Formula & Space group & System & Theory & Remark & Result \\
\hline
tetragonal Ru2CoNiAl4 & #123 & - & DFT (PBEsol) & - & cell volume per atom 12.4 A^3/atom \\
hexagonal VRu3 & #194 & - & mBEEF & doubtful: it includes the strain energy of another functional's geometry & ΔEf -0.14 eV atom⁻¹ \\
Ca2Al2S5 & P-3m1 & - & DFT-LDA & - & cell volume per atom 21.4 A^3/atom \\
RbBaAs & P-62m & - & r2SCAN meta-GGA & - & compression modulus 25 GPa \\
orthorhombic Ba5ZnCd5 & #38 & - & HSE06 hybrid DFT & - & calculated bandgap energy 0.00 eV \\
trigonal Pb5ZnS3Te3 & #156 & in the unit cell of Pb5CdS3Te3 & r2SCANh & - & calculated lowest direct band-gap energy E_dir 1.462 eV; median photon energy of the optical transitions 3.233 eV \\
CdCl2 & - & sheet & DFT (PBEsol) & - & ionisation energy 7.90 eV \\
tetragonal ordered SnS0.4Se0.6 & #139 & - & DFT-LDA & doubtful: it includes the strain energy of another functional's geometry & ΔEf -0.52 eV atom⁻¹ \\
Nb3W2Mo3 & Immm & -1% biaxial strain in the (001) plane & HSE06 hybrid DFT & - & cell volume per atom 16.1 A^3/atom \\
orthorhombic Ta5VCo10 & #71 & +3% isotropic strain within the (001) plane & DFT (PBEsol) & - & cell volume per atom 12.8 A^3/atom \\
tetragonal ordered Sn0.125Ge0.125Si0.75 & #82 & - & TASK & - & electron effective mass 0.27 m0 \\
rhombohedral Li6UO6 & #166 & +2% uniaxial deformation along [1-100] & r2SCAN meta-GGA & - & energy relative to the unstrained structure 1.504 meV per atom; uniaxial stress (tension positive) 2.161 GPa \\
tetragonal CrMg2AuN & #123 & - & DFT-LDA & not the ground state & density of states within about 0.2 eV of the Fermi energy 0.575 states/eV per atom; near-EF spin polarization -7.79 %; largest local spin magnetic moment μ_spin 2.381 μB \\
orthorhombic TiNi3Al5 & #44 & - & DFT (PBEsol) & - & density of states within about 0.2 eV of the Fermi energy 0.581 states/eV per atom \\
SrPdPb3 & I4mm & - & r2SCAN meta-GGA & - & cell volume per atom 29.2 A^3/atom \\
K2NiF4-type Ca2GeO4 & - & +0.5% uniaxial deformation along [110] & PET-OMAD-S+D3(BJ) (machine-learned potential) & - & energy relative to the unstrained structure 0.190 meV per atom; uniaxial stress (tension positive) 1.084 GPa \\
Ta4Mo3 & C2/m & - & DFT (PBEsol) & without LO-TO splitting & maximum zone-center phonon frequency (no LO-TO splitting) 246 cm⁻¹ \\
monoclinic C6H4BBrO2 & #15 & -0.75% isotropic strain within the (001) plane & r2SCAN meta-GGA & - & calculated lowest direct band-gap energy E_dir 4.082 eV \\
monoclinic NbSn2Se6 & #12 & - & DFT (PBEsol) & - & density of states within about 0.2 eV of the Fermi energy 0.262 states/eV per atom \\
SrCu2O3 & Pmmn & - & BLYP & - & density of states within about 0.4 eV of the Fermi energy 0.333 states/eV per atom \\
trigonal Sn3Se2Te & #164 & initial space group P3m1 & HSE06 hybrid DFT & doubtful: it includes the strain energy of another functional's geometry & ΔEf -0.35 eV atom⁻¹ \\
cubic Ca2ScNbO6 & #225 & - & DFT-LDA & - & ΔEf -3.39 eV atom⁻¹ \\
trigonal Hf3SnS7Se & #156 & - & rev-vdW-DF2 & - & electron effective mass 0.55 m0 \\
GaSiTe3 & C2/m & - & r2SCAN+D3(BJ) & - & average of the 6 shortest interatomic distances from the Ga site 2.860 Å \\